oxidative addition reaction Co(CO)3 + NH3 → CoH(NH2)(CO)3 in the gas phase by ωB97M-V//ωB97X-D3(BJ) → transmission coefficient κ (Eckart tunneling, highest TS, 100 °C) 2, transmission coefficient κ (Eckart tunneling, highest TS, 200 °C) 1.5, transmission coefficient κ (Eckart tunneling, highest TS, 300 °C) 1.3, transmission coefficient κ (Eckart tunneling, highest TS, 400 °C) 1.2
gas-phase ligand exchange between SiHCl3 and Al(CH3)3 to form SiHCl2CH3 and Al(CH3)2Cl by ωB97M-V//ωB97X-D3(BJ) → transmission coefficient κ (Eckart tunneling, highest TS, 100 °C) 1, transmission coefficient κ (Eckart tunneling, highest TS, 200 °C) 1, transmission coefficient κ (Eckart tunneling, highest TS, 300 °C) 1, transmission coefficient κ (Eckart tunneling, highest TS, 400 °C) 1
protolytic elimination of HCl from WCl6 + HCOOH to form W(HCOO)Cl5 in the gas phase by ωB97M-V//ωB97X-D3(BJ) → transmission coefficient κ (Eckart tunneling, highest TS, 100 °C) 1, transmission coefficient κ (Eckart tunneling, highest TS, 200 °C) 1, transmission coefficient κ (Eckart tunneling, highest TS, 300 °C) 1, transmission coefficient κ (Eckart tunneling, highest TS, 400 °C) 1
gas-phase protolysis Pt(acac)2 + N2H4 → Pt(NH2NH)(acac) + Hacac, Hacac: acetylacetone (enol), acac: acetylacetonate by ωB97M-V//ωB97X-D3(BJ) → transmission coefficient κ (Eckart tunneling, highest TS, 100 °C) 1, transmission coefficient κ (Eckart tunneling, highest TS, 200 °C) 1, transmission coefficient κ (Eckart tunneling, highest TS, 300 °C) 1, transmission coefficient κ (Eckart tunneling, highest TS, 400 °C) 1
SiH2N(CH3)2 + NH3 abstraction channel of the gas-phase SiH3N(CH3)2 + NH2 reaction by ωB97M-V//ωB97X-D3(BJ) → transmission coefficient κ (Eckart tunneling, highest TS, 100 °C) 1.5, transmission coefficient κ (Eckart tunneling, highest TS, 200 °C) 1.3, transmission coefficient κ (Eckart tunneling, highest TS, 300 °C) 1.2, transmission coefficient κ (Eckart tunneling, highest TS, 400 °C) 1.1
addition reaction MoO2Cl2 + SiH2Cl2 → MoO(SiH2ClO)Cl3 in the gas phase by ωB97M-V//ωB97X-D3(BJ) → transmission coefficient κ (Eckart tunneling, highest TS, 100 °C) 1, transmission coefficient κ (Eckart tunneling, highest TS, 200 °C) 1, transmission coefficient κ (Eckart tunneling, highest TS, 300 °C) 1, transmission coefficient κ (Eckart tunneling, highest TS, 400 °C) 1
the gas-phase abstraction MoOCl3 + CH3 → MoOCl2 + CH3Cl by ωB97M-V//ωB97X-D3(BJ) → transmission coefficient κ (Eckart tunneling, highest TS, 100 °C) 1.2, transmission coefficient κ (Eckart tunneling, highest TS, 200 °C) 1.1, transmission coefficient κ (Eckart tunneling, highest TS, 300 °C) 1.1, transmission coefficient κ (Eckart tunneling, highest TS, 400 °C) 1.1
the gas-phase reaction Hf(CH3)2Cp2 + SiH3OH → Hf(OSiH3)(CH3)Cp2 + CH4, second reactant: a molecular model of a lone silanol, in its smallest model; surface modeled: silica by ωB97M-V//ωB97X-D3(BJ) → transmission coefficient κ (Eckart tunneling, highest TS, 100 °C) 1.2, transmission coefficient κ (Eckart tunneling, highest TS, 200 °C) 1.1, transmission coefficient κ (Eckart tunneling, highest TS, 300 °C) 1.1, transmission coefficient κ (Eckart tunneling, highest TS, 400 °C) 1
gas-phase reaction Hf(N(CH3)2)3Cp + SiH3OH → Hf(N(CH3)2)2(OSiH3)Cp + HN(CH3)2, second reactant: a molecular model of a lone silanol, in its smallest model; surface modeled: silica by ωB97M-V//ωB97X-D3(BJ) → transmission coefficient κ (Eckart tunneling, highest TS, 100 °C) 1, transmission coefficient κ (Eckart tunneling, highest TS, 200 °C) 1, transmission coefficient κ (Eckart tunneling, highest TS, 300 °C) 1, transmission coefficient κ (Eckart tunneling, highest TS, 400 °C) 1
gas-phase protolysis ScCp3 + HI → ScCp2I + CpH by ωB97M-V//ωB97X-D3(BJ) → transmission coefficient κ (Eckart tunneling, highest TS, 100 °C) 1, transmission coefficient κ (Eckart tunneling, highest TS, 200 °C) 1, transmission coefficient κ (Eckart tunneling, highest TS, 300 °C) 1, transmission coefficient κ (Eckart tunneling, highest TS, 400 °C) 1
SiHCl2 + SiH3Cl abstraction channel of the gas-phase SiHCl3 + SiH3 reaction by ωB97M-V//ωB97X-D3(BJ) → transmission coefficient κ (Eckart tunneling, highest TS, 100 °C) 1, transmission coefficient κ (Eckart tunneling, highest TS, 200 °C) 1, transmission coefficient κ (Eckart tunneling, highest TS, 300 °C) 1, transmission coefficient κ (Eckart tunneling, highest TS, 400 °C) 1
the gas-phase oxidative addition Ru(C6H6) + H2O → RuH(C6H6)(OH) by ωB97M-V//ωB97X-D3(BJ) (ωB97X-V for some structures) → Eckart tunneling coefficient of the highest-lying TS along the singlet reaction path at 100 °C 2.5, Eckart tunneling coefficient of the highest-lying TS along the singlet reaction path at 200 °C 1.7, Eckart tunneling coefficient of the highest-lying TS along the singlet reaction path at 300 °C 1.5, Eckart tunneling coefficient of the highest-lying TS along the singlet reaction path at 400 °C 1.3
gas-phase reaction MoH2Cp2 + SiH3OH → MoH(OSiH3)Cp2 + H2, second reactant: a molecular model of a lone silanol, in its smallest model; surface modeled: silica by ωB97M-V//ωB97X-D3(BJ) → transmission coefficient κ (Eckart tunneling, highest TS, 100 °C) 1.4, transmission coefficient κ (Eckart tunneling, highest TS, 200 °C) 1.2, transmission coefficient κ (Eckart tunneling, highest TS, 300 °C) 1.1, transmission coefficient κ (Eckart tunneling, highest TS, 400 °C) 1.1
CrO2Cl2 + SiH4 → CrO2(SiH3)Cl + HCl (silylation, gas phase) by ωB97M-V//ωB97X-D3(BJ) → transmission coefficient κ (Eckart tunneling, highest TS, 100 °C) 1.4, transmission coefficient κ (Eckart tunneling, highest TS, 200 °C) 1.2, transmission coefficient κ (Eckart tunneling, highest TS, 300 °C) 1.1, transmission coefficient κ (Eckart tunneling, highest TS, 400 °C) 1.1
the gas-phase reaction Ru(cyclo[CHCHCHCHN])(EtCp) + Si(OH)4 → Ru(OSi(OH)3)(EtCp) + cyclo[CHCHCHCHNH], second reactant: a molecular model of a silanol, in a model with no Si-H; surface modeled: silica by ωB97M-V//ωB97X-D3(BJ) → transmission coefficient κ (Eckart tunneling, highest TS, 100 °C) 1, transmission coefficient κ (Eckart tunneling, highest TS, 200 °C) 1, transmission coefficient κ (Eckart tunneling, highest TS, 300 °C) 1, transmission coefficient κ (Eckart tunneling, highest TS, 400 °C) 1
gas-phase ligand exchange MoH2Cp2 + Al(CH3)2Cl → MoHCp2Cl + AlH(CH3)2 by ωB97M-V//ωB97X-D3(BJ) → transmission coefficient κ (Eckart tunneling, highest TS, 100 °C) 1, transmission coefficient κ (Eckart tunneling, highest TS, 200 °C) 1, transmission coefficient κ (Eckart tunneling, highest TS, 300 °C) 1, transmission coefficient κ (Eckart tunneling, highest TS, 400 °C) 1